We ran GGA-PBEsol on antiperovskite Ni3ZnC ((001) biaxial strain, ε = -0.8%) (remark: without LO-TO splitting) and found that its maximum zone-center phonon frequency (no LO-TO splitting) is 669 cm-1.

When Tl2PBi [I-42d] is calculated with r2SCAN meta-GGA (remark: without LO-TO splitting), the maximum zone-center phonon frequency (no LO-TO splitting) is 264 cm-1.

We ran SevenNet-0+D3(BJ) (machine-learned potential) on Sr2CAs2ClBr [Cm] (remark: doubtful: it relaxed to a cell whose proportions differ from the given one's by over 8%; without LO-TO splitting) and found that its maximum zone-center phonon frequency (no LO-TO splitting) is 1056 cm-1.

When ordered CdS0.5Se0.5 [P-4m2] is calculated with Stillinger-Weber (force field) (remark: without LO-TO splitting), the maximum zone-center phonon frequency (no LO-TO splitting) is 375 cm-1.

We ran r2SCAN meta-GGA on ZnSeF [C2] ((001) biaxial strain, ε = +0.8%) (remark: without LO-TO splitting) and found that its maximum zone-center phonon frequency (no LO-TO splitting) is 503 cm-1.

We ran EAM (force field) on CuAl2-type Ta2Ni [I4/mcm] ((001) biaxial strain, ε = -3%) (remark: without LO-TO splitting) and found that its maximum zone-center phonon frequency (no LO-TO splitting) is 285 cm-1.

We ran GGA-PBEsol on magnesium telluride [R3m] (at p = 1 GPa) (remark: without LO-TO splitting) and found that its maximum zone-center phonon frequency (no LO-TO splitting) is 278 cm-1.

When sodium metagallate [R-3m] ((0001) biaxial strain, ε = +3%) is calculated with PET-OMat-S (machine-learned potential) (remark: without LO-TO splitting), the maximum zone-center phonon frequency (no LO-TO splitting) is 510 cm-1.

When HfTi2Ga [Pmmm] is calculated with HSE06 hybrid DFT (remark: without LO-TO splitting), the maximum zone-center phonon frequency (no LO-TO splitting) is 237 cm-1.

We ran PET-MAD-S 1.6 (machine-learned potential) on In4As2NP [Cm] (remark: without LO-TO splitting) and found that its maximum zone-center phonon frequency (no LO-TO splitting) is 453 cm-1.

When MoCu3 [Pmmm] is calculated with r2SCAN meta-GGA (remark: without LO-TO splitting), the maximum zone-center phonon frequency (no LO-TO splitting) is 246 cm-1.

When TiNbGaAl [Pmmm] is calculated with HSE06 hybrid DFT (remark: without LO-TO splitting), the maximum zone-center phonon frequency (no LO-TO splitting) is 329 cm-1.

When HfPbO4 [Cmmm] is calculated with GGA-PBEsol (remark: without LO-TO splitting), the maximum zone-center phonon frequency (no LO-TO splitting) is 706 cm-1.

When KNaMgTe2 [I-4m2] is calculated with WC (remark: without LO-TO splitting), the maximum zone-center phonon frequency (no LO-TO splitting) is 258 cm-1.

When Ca6S5Se [C2/m] (at 8 GPa) is calculated with r2SCAN meta-GGA (remark: without LO-TO splitting), the maximum zone-center phonon frequency (no LO-TO splitting) is 311 cm-1.

When HfTiMoAg [P4mm] is calculated with r2SCAN meta-GGA (remark: without LO-TO splitting), the maximum zone-center phonon frequency (no LO-TO splitting) is 272 cm-1.